Computed values

Cu diffusion along the coincidence interface of Ru(0001) with TiN(001), 16:11 surface unit cells, twist angle 4.3°, in-plane strain in TiN of 3.1% and -0.2%
functional: r2SCAN
remark: this method missed its lab check; an idealized interface
ΔE_seg (reference: most stable solute site in bulk Ru, negative = segregation favored): -1.31 eV